Calculated properties

ScInN2 (Pmmn) by PBE => bulk modulus 177 GPa
Ba4Ru2TaNbO12 (I4/mmm) by MACE-MPA-0 (machine-learned potential) => bulk modulus 156 GPa
In2Ga2P2SbAs (Pm) by PBEsol => bulk modulus 62 GPa
Ga3Al2P4As (Cm) by PBEsol => bulk modulus 83 GPa
zinc blende silver(I) iodide by GFN1-xTB (tight binding) => bulk modulus 42 GPa [lab value: bulk modulus 24.3 GPa (cubic ZnS type, mean cation polyhedral modulus, equals crystal's by symmetry)]
WMo3N4 (P-3m1) by PET-MAD-S 1.6 (machine-learned potential) => bulk modulus 281 GPa
ZrTiPt2Si2 (Pmn21) by PET-OMat-S (machine-learned potential) => bulk modulus 184 GPa
NiPt2Fe3 (C2/m) by PET-OMat-S (machine-learned potential) => bulk modulus 178 GPa
In4Ga2P3As3 (Cm) by PET-OMat-S+D3(BJ) (machine-learned potential) => bulk modulus 62 GPa
In4PSb2As (Pm) by PET-OMat-S (machine-learned potential) => bulk modulus 44 GPa
RuCoCuAl3 (Amm2) by PET-OMat-S (machine-learned potential) => bulk modulus 159 GPa
FeCoNi2 (Pmmm) by MACE-MPA-0 (machine-learned potential) => bulk modulus 202 GPa
SnGeSi6O16 (C2) by PBEsol => bulk modulus 13 GPa
IrNiGe2 (Pmn21) by MACE-MPA-0 (machine-learned potential) => bulk modulus 150 GPa
Co2Cu (P-3m1) by PBEsol => bulk modulus 207 GPa
YNi2Pt3 (Cmmm) by PET-OMat-S (machine-learned potential) => bulk modulus 166 GPa
In2TeSe (R3m) by PBE+D3(BJ) => bulk modulus 25 GPa
Mo2Se3Te (Pmm2) by PBE+D3(BJ) => bulk modulus 53 GPa
InGaAlN3 (P21) by PET-OMat-S (machine-learned potential) => bulk modulus 157 GPa
Mg4I7Br (P3m1) by PET-OMAD-S+D3(BJ) (machine-learned potential) => bulk modulus 22 GPa
Ba4Si5Ge3 (C2) by PET-OMat-S (machine-learned potential) => bulk modulus 40 GPa
Sn2GeCSi4O16 (C2) by MACE-MPA-0 (machine-learned potential) => bulk modulus 24 GPa
FePtNi2 (Pmmm) by SevenNet-l3i5 (machine-learned potential) => bulk modulus 196 GPa
PdBiSb (P-1) by LDA => bulk modulus 77 GPa
K2MgCrF6 (I4/mmm) by PET-OMat-S (machine-learned potential) => bulk modulus 58 GPa
InGaAlAs3 (P3m1) by PET-OMat-S (machine-learned potential) => bulk modulus 57 GPa
SnMoO5 (Pmc21) by PBEsol => bulk modulus 20 GPa
Li3AlGa2O6 (C2/m) by PBEsol => bulk modulus 138 GPa
luzonite AlGa3As4 by PET-OMat-S+D3(BJ) (machine-learned potential) => bulk modulus 68 GPa
Ca2AgGe (Amm2) by PET-OMAD-S (machine-learned potential) => bulk modulus 39 GPa
TiWO5 (Pmn21) by PBEsol => bulk modulus 152 GPa
ScPdZnAl (F-43m) by PBE => bulk modulus 109 GPa